We ran r2SCAN+rVV10 on Ba₂CCl₂N₂ (C2/m, monoclinic) and found that its vibrational free energy (50 K) is 62 meV/atom, its vibrational free energy (100 K) is 58 meV/atom, its vibrational free energy (200 K) is 40 meV/atom, its vibrational free energy (298 K) is 12 meV/atom, its vibrational free energy (600 K) is -110 meV/atom and its vibrational free energy (1000 K) is -327 meV/atom.
When VN (I41md) is calculated with r2SCAN, the vibrational free energy (50 K) is 88 meV/atom, the vibrational free energy (100 K) is 88 meV/atom, the vibrational free energy (200 K) is 85 meV/atom, the vibrational free energy (298 K) is 77 meV/atom, the vibrational free energy (600 K) is 21 meV/atom and the vibrational free energy (1000 K) is -106 meV/atom.
When VS (P63/mmc) is calculated with r2SCAN, the vibrational free energy (50 K) is 45 meV/atom, the vibrational free energy (100 K) is 44 meV/atom, the vibrational free energy (200 K) is 32 meV/atom, the vibrational free energy (298 K) is 12 meV/atom, the vibrational free energy (600 K) is -92 meV/atom and the vibrational free energy (1000 K) is -288 meV/atom.
When LiNb3O8 (P21/c) is calculated with r2SCAN, the vibrational free energy (50 K) is 70 meV/atom, the vibrational free energy (100 K) is 69 meV/atom, the vibrational free energy (200 K) is 61 meV/atom, the vibrational free energy (298 K) is 46 meV/atom, the vibrational free energy (600 K) is -35 meV/atom and the vibrational free energy (1000 K) is -198 meV/atom.
When Ca3UO6 (R-3) is calculated with r2SCAN, the vibrational free energy (50 K) is 58 meV/atom, the vibrational free energy (100 K) is 57 meV/atom, the vibrational free energy (200 K) is 48 meV/atom, the vibrational free energy (298 K) is 30 meV/atom, the vibrational free energy (600 K) is -61 meV/atom and the vibrational free energy (1000 K) is -239 meV/atom.
We ran r2SCAN on Ta3Se4 (P63/m) and found that its vibrational free energy (50 K) is 29 meV/atom, its vibrational free energy (100 K) is 26 meV/atom, its vibrational free energy (200 K) is 6 meV/atom, its vibrational free energy (298 K) is -24 meV/atom, its vibrational free energy (600 K) is -160 meV/atom and its vibrational free energy (1000 K) is -400 meV/atom.
When Cs3AuTe2 (R-3c) is calculated with r2SCAN+rVV10, the vibrational free energy (50 K) is 8 meV/atom, the vibrational free energy (100 K) is -6 meV/atom, the vibrational free energy (200 K) is -50 meV/atom, the vibrational free energy (298 K) is -106 meV/atom, the vibrational free energy (600 K) is -323 meV/atom and the vibrational free energy (1000 K) is -671 meV/atom.
We ran r2SCAN+U on Ca2BiMnO6 (Cmc21) and found that its vibrational free energy (50 K) is 61 meV/atom, its vibrational free energy (100 K) is 59 meV/atom, its vibrational free energy (200 K) is 48 meV/atom, its vibrational free energy (298 K) is 28 meV/atom, its vibrational free energy (600 K) is -67 meV/atom and its vibrational free energy (1000 K) is -251 meV/atom.
We ran r2SCAN on Bi₂GeO₅ (Cmc2₁, orthorhombic) and found that its vibrational free energy (50 K) is 58 meV/atom, its vibrational free energy (100 K) is 55 meV/atom, its vibrational free energy (200 K) is 41 meV/atom, its vibrational free energy (298 K) is 19 meV/atom, its vibrational free energy (600 K) is -85 meV/atom and its vibrational free energy (1000 K) is -280 meV/atom.
When BaBrHO (Pnma, orthorhombic) is calculated with r2SCAN, the vibrational free energy (50 K) is 92 meV/atom, the vibrational free energy (100 K) is 87 meV/atom, the vibrational free energy (200 K) is 67 meV/atom, the vibrational free energy (298 K) is 37 meV/atom, the vibrational free energy (600 K) is -91 meV/atom and the vibrational free energy (1000 K) is -315 meV/atom.
When cubic Co₃O₄ is calculated with r2SCAN+U, the vibrational free energy (50 K) is 82 meV/atom, the vibrational free energy (100 K) is 81 meV/atom, the vibrational free energy (200 K) is 76 meV/atom, the vibrational free energy (298 K) is 65 meV/atom, the vibrational free energy (600 K) is -1 meV/atom and the vibrational free energy (1000 K) is -142 meV/atom.
When copper molybdenum oxide (Cu₂MoO₅) (C2/m, monoclinic) is calculated with r2SCAN, the vibrational free energy (50 K) is 65 meV/atom, the vibrational free energy (100 K) is 63 meV/atom, the vibrational free energy (200 K) is 51 meV/atom, the vibrational free energy (298 K) is 31 meV/atom, the vibrational free energy (600 K) is -65 meV/atom and the vibrational free energy (1000 K) is -247 meV/atom.
We ran r2SCAN on strontium silver gold oxide (Sr₂AgAuO₄) (C2/m, monoclinic) and found that its vibrational free energy (50 K) is 47 meV/atom, its vibrational free energy (100 K) is 43 meV/atom, its vibrational free energy (200 K) is 28 meV/atom, its vibrational free energy (298 K) is 3 meV/atom, its vibrational free energy (600 K) is -112 meV/atom and its vibrational free energy (1000 K) is -323 meV/atom.
When iron vanadium fluoride (FeVF₆) (R3̄, rhombohedral) is calculated with r2SCAN+U, the vibrational free energy (50 K) is 55 meV/atom, the vibrational free energy (100 K) is 53 meV/atom, the vibrational free energy (200 K) is 43 meV/atom, the vibrational free energy (298 K) is 24 meV/atom, the vibrational free energy (600 K) is -72 meV/atom and the vibrational free energy (1000 K) is -256 meV/atom.
We ran r2SCAN+U on Ba2MnB6O12 (R-3) and found that its vibrational free energy (50 K) is 106 meV/atom, its vibrational free energy (100 K) is 105 meV/atom, its vibrational free energy (200 K) is 96 meV/atom, its vibrational free energy (298 K) is 81 meV/atom, its vibrational free energy (600 K) is 8 meV/atom and its vibrational free energy (1000 K) is -138 meV/atom.
When As₂CuF₁₂ (P1̄, triclinic) is calculated with r2SCAN+rVV10, the vibrational free energy (50 K) is 64 meV/atom, the vibrational free energy (100 K) is 62 meV/atom, the vibrational free energy (200 K) is 51 meV/atom, the vibrational free energy (298 K) is 32 meV/atom, the vibrational free energy (600 K) is -61 meV/atom and the vibrational free energy (1000 K) is -240 meV/atom.